First-principles data

In the lab, PbF4 (I4/mmm) shows a = 4.247, c = 8.03 Å (SnF4 type) and a density of 6.7 g/cm³ (tetragonal, 298 K).
Task: estimate the r2SCAN+D3(BJ) result for PbF4 (I4/mmm).
Answer: cell parameter a 4.285 angstrom, mass per unit volume 6.534 g/cm³, mean nearest-neighbour (NN) spacing 2.039 angstrom and average spacing between adjacent layers 3.920 angstrom

Task: estimate the r2SCAN result for Sr6AlGaN6 (P-6).
Answer: cell parameter a 7.588 angstrom and c-axis length 5.388 angstrom

Task: estimate the PBE result for germanium replacing arsenic (site 1 of 4) in In2AsSb (P4mm) (1 in 8).
Answer: cell parameter a 5.726 angstrom, c-axis length 13.19 angstrom, average distance from the dopant site to its nearest neighbor 2.531 angstrom and relative variation of the volume per atom -0.251 %

In the lab, SrO (Fm-3m) shows a = 5.15 Å (rock salt).
Task: estimate the r2SCAN result for NaCl-type SrO.
Answer: cell parameter a 5.169 angstrom

Task: estimate the r2SCAN result for magnesium replacing beryllium in Be3P2 (Ia-3) (1 in 24).
Answer: cell parameter a 10.27 angstrom, average distance from the dopant site to its 4 nearest neighbors 2.434 angstrom and relative variation of the volume per atom 2.251 %

Q: What does PBE give for B2Te5 (I4/m)?
A: The cell parameter a is 7.988 angstrom and the c-axis length is 6.162 angstrom.

Task: estimate the PBE+D3(BJ) result for antimony replacing sulfur (site 3 of 3) in ZrTiS3Se (P3m1) (1 in 12).
Answer: cell parameter a 3.534 angstrom, c-axis length 11.48 angstrom, average distance from the dopant site to its 3 nearest neighbors 2.796 angstrom and relative variation of the volume per atom 0.450 %

Measurements on unstrained FeF3 (D0_12, R-3c) find a = 5.2, c = 13.323 Å.
Task: estimate the PBE result for rhombohedral FeF3 (R-3c) (under +1.5% of biaxial strain in the (0001) plane).
Answer: cell parameter a 5.500 angstrom and c-axis length 13.42 angstrom

Task: estimate the PBE result for Pb3Ge2Si (P3m1).
Answer: cell parameter a 4.507 angstrom and c-axis length 11.06 angstrom

Task: estimate the PBEsol result for hafnium replacing zirconium in ZrN (P6_3/mmc) (25% Hf).
Answer: cell parameter a 3.153 angstrom, c-axis length 5.428 angstrom, average distance from the dopant site to its 6 nearest neighbors 2.256 angstrom and relative variation of the volume per atom -0.815 %

In the lab, Pt2Sn3 (P63/mmc) shows a = 4.334, c = 12.96 Å (hexagonal, X-ray diffraction).
Task: estimate the PBEsol result for Pt2Sn3 (P63/mmc).
Answer: cell parameter a 4.355 angstrom and c-axis length 13.00 angstrom

Task: estimate the PBE result for antimony replacing silicon in stishovite (SiO2) (1 in 8).
Answer: cell parameter a 4.352 angstrom, c-axis length 2.779 angstrom, average distance from the dopant site to its 6 nearest neighbors 2.050 angstrom and relative variation of the volume per atom 9.028 %